Simulation summary

We ran a collision-limit estimate on ωB97M-V//PBE0-D3(BJ) on the gas-phase reaction [Mg(tBu)2]2 → 2 Mg(tBu)2 (remark: not checked against measurements) and found that its upper bound on log10(k∞/s⁻¹) at 200 °C is 7.4, its upper bound on log10(k∞/s⁻¹) at 300 °C is 9.6 and its upper bound on log10(k∞/s⁻¹) at 400 °C is 11.1.
We ran RPBE//rev-vdW-DF2 on MoBr<sub>2</sub>(a) → MoBr(a) + Br(a) on the Si-terminated (112) face of the tetragonal polymorph of MoSi<sub>2</sub> (remark: this method puts whole depositions too far uphill) and found that its surface reaction energy ΔE, each adsorbate in its own cell is -0.21 eV.